Simulation summary

## a-SiO2, surface OH number density = 4.1 per nm², etch step (*O)2SiF(OH) + HF(g) + H2O(g) → (*O)SiF2(OH) + *OH + H2O(g) (HF breaking the Si-O back bond, with H2O as the proton's relay), four-coordinate silicon site, initial bond distances 1.59 Å to fluorine and 1.59, 1.61 and 1.63 Å to oxygen, 1.45 nm² cell
rev-vdW-DF2//r2SCAN+rVV10 results
remark: not checked against measurements; one patch of a glass that a learned potential made; one site of one small amorphous model; the reference surface relaxed to a lower form; the surface is metastable, as it has a lower form
E_coads of both molecules before reaction (negative if bound): -1.18 eV
energy of the separated products relative to the separated reactants: -0.28 eV
overall reaction energy at the most favorable site found, separated reactants to separated products: -0.69 eV
E(adsorbed products) − E(separated reactants): -0.94 eV

## Si(100)-(2×1) passivated with one H per dimer atom (two per dimer), etch step (*Si)2SiF2 + HF(g) + HF(g) → (*Si)SiF3 + *SiH + HF(g) (HF breaking the Si-Si back bond, with a second HF as the proton's relay; once the site has reacted with 1 HF), 1.18 nm² supercell
RPBE//r2SCAN+rVV10 results
remark: not checked against measurements
E_coads of both molecules before reaction (negative if bound): -0.17 eV